Calculated properties

Crystal & Space group & Theory & Remark & Formation energy [eV/atom] \\
\hline
Ag$_{7}$In & Fm$\bar{3}$m & WC & doubtful: it includes the strain energy of another functional's geometry & 0.0 \\
Pt5Zn3 & Cmmm & MS0 & - & -0.4 \\